beta-Si3N4 (space group P63/m), Al on Si's site, neutral, 1 unpaired electron, 1e20 defects/cm³, 300 K, relaxation-time approximation
functional: HSE06 (partly with r2SCAN force constants) + T-matrix and Boltzmann transport
remark: the same calculation in r2SCAN missed its lab check; leaves out scattering by the defect's spin or reorientation; this method makes the pure crystal's conductivity far too high
phonon frequency (below which 50% of the heat is carried): 3.8 THz
phonon mean free path (below which 50% of the heat is carried): 350 nm

C grain-boundary diffusion in the Σ = 11 (113)[1-10] symmetric tilt GB of FCC Ag
functional: DFT (PBEsol)
remark: the same calculation in r2SCAN missed its lab check
segregation energy from its most stable site in bulk Ag (negative if bound): -0.40 eV

BH2F/Rh(100) adsorption system
functional: rev-vdW-DF2
remark: some starts fell apart, so it may be short-lived
B-H bond length within the adsorbate: 1.20 Å
B-F bond length within the adsorbate: 1.33 Å

2H-stacked MoS2 (P63/mmc) in which rhenium substitutes for 2% of the molybdenum atoms (impurity density 3.7×10²⁰ cm⁻³), layered bulk, periodic dopants (q = 0), undoped r2SCAN+rVV10 cell, w/o SOC
functional: TASK on r2SCAN+rVV10 geometries
remark: not checked against measurements; its carriers are neither clearly free nor bound
energy of the conduction valley at K relative to the valley between Γ and K (undoped host): -0.072 eV

amorphous In-Ga-Zn oxide (In:Ga:Zn = 1:3:2), O atom (bonded to 1 In and 2 Zn; 3.13 Å from the defect) at interstitial H (charge -1; as H on metal; nearest metals Zn at 1.8 Å, In at 2.0 Å, Zn at 2.0 Å, Ga at 3.1 Å and Zn at 3.6 Å)
functional: LAK on r2SCAN geometries
remark: such values missed their lab check; a learned potential made the glass; usually not the lowest form at this charge; includes a lasting rearrangement of the glass
quadrupole coupling C_Q of ¹⁷O: 5.71 MHz

SnSSe/ZrS2 heterobilayer (SnSSe on top, S-Sn-Se from the bottom) with the top layer slid 5/12 of the long cell diagonal from AbC CaB stacking, strain-matched to a common lattice, stacking letters run upward with anion sites capitalized, AbC AbC falls at 1/3
functional: r2SCAN+rVV10
remark: not checked against measurements
energy relative to AbC AbC stacking: 10.61 meV per unit cell
interlayer spacing between the facing atomic planes: 3.072 Å
electrostatic potential step (vacuum above minus below): 288.0 mV

Ni2Si (space group Pnma), Cu migration by the vacancy mechanism, on Ni's site, paired with a vacancy of Ni, axes b < a < c
functional: PBEsol on r2SCAN geometries
remark: not checked against measurements; activation energies built on it missed their lab check
migration barrier (along [010]): 1.26 eV
upper bound on the migration barrier (within the (100) plane): 1.29 eV
upper bound on the migration barrier (in all three dimensions): 1.49 eV
top of the highest hop in which the guest moves (above the lowest guest-vacancy pair): 1.26 eV

gas-phase reaction Sn(NH2)Cl + NH3 → Sn(NH2)2 + HCl
functional: collision-limit rate theory on PBE0-D3(BJ)//ωB97X-D3(BJ)
remark: the same calculation in ωB97M-V missed its lab check on rates; no saddle was found, and the real rate may be far lower
log10 of an upper bound on the rate constant in cm³ molecule⁻¹ s⁻¹ (100 °C, high-pressure limit): -24.3
log10 of an upper bound on the rate constant in cm³ molecule⁻¹ s⁻¹ (200 °C, high-pressure limit): -21.2
log10 of an upper bound on the rate constant in cm³ molecule⁻¹ s⁻¹ (300 °C, high-pressure limit): -19.0
log10 of an upper bound on the rate constant in cm³ molecule⁻¹ s⁻¹ (400 °C, high-pressure limit): -17.5

adsorbate-free Mo (110) facet, S atom (bonded to 4 Mo of the surface) of reacted SO2 (split into 2 × O (on Mo) and S (on Mo)), adsorbed at an areal density of 0.89/nm²
functional: RPBE ΔSCF on r2SCAN+rVV10 geometries
remark: not checked against measurements; other products may be lower
core-level S 2p3/2 binding-energy shift (relative to S bonded to 2 O in gaseous SO2, after adding the adsorbate-free surface's work function): -8.38 eV

HfO2 (space group Pca21), La on Hf's site next to Ta on Hf's site, in its lowest form at each charge
functional: hybrid DFT (HSE06)
remark: the supercell may bias an open shell's anisotropy; not checked against measurements
lowest principal value of the elastic dipole (positive if it expands the crystal) (charge -3, Fermi level at the valence band top): 15.1 eV
middle principal value of the elastic dipole (positive if it expands the crystal) (charge -3, Fermi level at the valence band top): 20.2 eV
highest principal value of the elastic dipole (positive if it expands the crystal) (charge -3, Fermi level at the valence band top): 39.3 eV

amorphous In-Zn oxide (In:Zn = 2:1), In atom (bonded to 5 O; 3.69 Å from the defect) at an O vacancy holding two H (charge 0; as two H on metals; the missing O was bonded to 4 In; nearest metals In at 1.9 Å, In at 2.1 Å, In at 2.4 Å, In at 2.6 Å and In at 3.4 Å)
functional: HSE06 on r2SCAN geometries
remark: such values missed their lab check, which had only other elements; a learned potential made the glass
quadrupole coupling C_Q of ¹¹⁵In: -208 MHz

vitreous As2Se3, reaction As-As + HCl → As-Cl + H-As of one molecule with one As-As bond, representative site, As–As bond 2.48 Å, attacked As bound to 2 Se and 1 As, leaving As bound to 2 Se and 1 As at 97° and 102° to the bond
functional: rev-vdW-DF2 on r2SCAN+rVV10 geometries
remark: not checked against measurements; a learned potential made the glass
energy of the molecule beside the bond before it reacts (relative to the free gas and the empty glass): -0.21 eV

amorphous In-Ga-Zn oxide (In:Ga:Zn = 2:1:3), Zn atom (bonded to 4 O; 2.80 Å from the defect) at interstitial H (charge -1; as H on metal; nearest metals Zn at 1.6 Å, Zn at 1.7 Å, Zn at 2.8 Å, Zn at 2.8 Å and Ga at 3.0 Å)
functional: DFT (r2SCAN)
remark: not checked against measurements; a learned potential made the glass; usually not the lowest form at this charge; without the cell's charged background, about 0.2 eV higher per unit of positive charge; with the core hole its sign may differ
initial-state Zn 1s binding-energy shift (relative to its element's mean in the defect-free film): -0.03 eV
initial-state Zn 1s binding-energy shift (relative to the same atom without the defect): -0.02 eV

bare α-Al2O3(0001), band of the antisymmetric C-H stretch of CH3 bonded to N (the lower in wavenumber of 2 such; 2 modes per cell) at the reacting site after the step SiMe2(NMe2)2 → SiMe2(NMe2)* + NMe2*, 1.4 nm² cell
functional: DFT (PBEsol)
remark: other bonds also changed, which the equation doesn't show; the product may have lower forms
mean length of the stretching bonds: 1.104 Å

amorphous In-Ga mixed oxide with a molar In-to-Ga ratio of 3:1, Ga atom (neighbours O at 1.83, 1.91, 1.93, 1.96 and 2.16 Å; nearest metal In at 3.13 Å; 2.69 Å from the defect) at interstitial H (charge +1; as a hydroxyl; nearest metals In at 2.6 Å, Ga at 2.6 Å, Ga at 2.7 Å, In at 2.9 Å and In at 2.9 Å)
functional: DFT (r2SCAN)
remark: such values missed their lab check; a learned potential made the glass
quadrupole coupling C_Q of ⁷¹Ga: 16.1 MHz
field-gradient asymmetry η: 0.29

ZnS (space group P63mc), cleavage on the (0001) plane, wurtzite structure, cut between atomic planes 2.34 Å apart, with Zn outermost on one side and S on the other
functional: PBEsol on rescaled r2SCAN geometries
remark: not checked against measurements; may depend on the slab's thickness
relaxed work of separation (both faces together, in the 1×1 cell): 2.96 J/m²
rigid work of separation (both faces together, unrelaxed): 3.07 J/m²

amorphous-phase Ga2O3, O atom (neighbours Ga at 1.83 Å (which has 4 O), Ga at 1.89 Å (4 O), Ga at 1.98 Å (5 O); 2.41 Å from the defect) at interstitial H (charge -1; as H on metal; nearest metals Ga at 1.6 Å, Ga at 1.8 Å, Ga at 3.3 Å, Ga at 3.3 Å and Ga at 3.4 Å)
functional: LAK ΔSCF on r2SCAN geometries
remark: not checked against measurements; a learned potential made the glass; usually not the lowest form at this charge; without the cell's charged background, about 0.2 eV higher per unit of positive charge
core-level O 1s binding-energy shift (relative to its element's mean in the defect-free film): -0.36 eV

zinc telluride (ZnTe) (space group F-43m), fully relaxed (111)[11-2] shear deformation
functional: DFT (r2SCAN)
distance between the Zn-Te neighbours that the load stretches most (at 17.5% shear strain): 2.681 Å
distance between the Zn-Te neighbours that the load stretches most (at 21% shear strain): 2.691 Å
distance between the Zn-Te neighbours that the load stretches most (at 24.5% shear strain): 2.700 Å
distance between the Zn-Te neighbours that the load stretches most (at 28% shear strain): 2.710 Å
distance between the Zn-Te neighbours that the load stretches most (at 31.5% shear strain): 2.719 Å
distance between the Zn-Te neighbours that the load stretches most (at 35% shear strain): 2.732 Å

InAlP2 (space group P-4m2), interstitial W, in the growth that favours it most, with chemical potentials relative to the elements of -0.09 eV for W
functional: r2SCAN with HSE06 band edges
remark: a lower state may be missing; an unsure finite-size correction; not checked against measurements
formation energy with Fermi level at valence band top (charge +4): 2.67 eV
formation energy with Fermi level at valence band top (charge +3): 2.68 eV

IGZO (InGaZnO4) (space group P2/m), (Va_{Ga}–Zn_{Ga}) defect complex, no cation disorder, net spin moment 0 μB in charge state -2 and 1 μB in charge state -3, charge state -2 being a metastable configuration
functional: DFT (r2SCAN)
remark: one charge is never the lowest (negative U); may be a broken-symmetry spin state; the pair isn't bound at some charges; such energies were too low in their lab check
vertical emission energy if radiative (electron capture at charge -2): 0.45 eV
vertical photoionization energy (electron release from charge -3): 1.29 eV
vertical emission energy if radiative (hole capture at charge -3): 0.50 eV
vertical photoionization energy (hole release from charge -2): 1.34 eV

bixbyite indium oxide, (Zn_{In}–N_{O}) defect complex, charge-state-specific ground-state geometry
functional: DFT (r2SCAN)
remark: not checked against measurements
transition level above valence band (+4/+3): 0.14 eV
pressure coefficient of the transition level's height above the valence band (+4/+3): -36 meV/GPa
pressure coefficient of the transition level's depth below the conduction band (+4/+3): 70 meV/GPa

the first intermediate in the aqueous cleavage of the Si-N bond of Si(NHSiH3)(OH)2-NHSiH3 (a cluster model of silicon nitride) by HF2⁻ with NH4⁺, 3 further explicit waters, etchant at 1 mol/L, its parts already together, associative path; at this point: adduct
functional: ωB97M-V/SMD//B3LYP-D4
Si-N Wiberg bond order (bond to the leaving group): 0.69
intrinsic atomic orbital charge on the central Si: 1.81 e
intrinsic atomic orbital charge on the leaving N: -1.16 e
Si-F Wiberg bond order (new bond): 0.39

otherwise bare InN(10-10), reaction AlCl3(g) + NH2* → NH(AlCl2)* + HCl(g) (exchange with a surface group; the two bonds swap partners) at a surface In atom, N-H at a neighbouring site, 1.61 nm² periodic surface cell
functional: r2SCAN+rVV10
remark: not checked against measurements; other bonds change too; the surface rearranged as it relaxed
reaction energy (from the separated reactants to the separated products): -1.55 eV
reaction energy (from the separated reactants to the adsorbed products, before desorption): -2.48 eV
desorption energy of the gaseous product: 0.93 eV

4-layer GaSe in the AbbA-BaaB-AccA-CaaC stacking order, bottom-up stacking notation, uppercase anions
functional: HSE06 on r2SCAN+rVV10 geometries
remark: not checked against measurements
share of the conduction band minimum on layer 1 from the bottom: 20 %
share of the conduction band minimum on layer 2 from the bottom: 32 %
share of the conduction band minimum on layer 3 from the bottom: 30 %
share of the conduction band minimum on layer 4 from the bottom: 18 %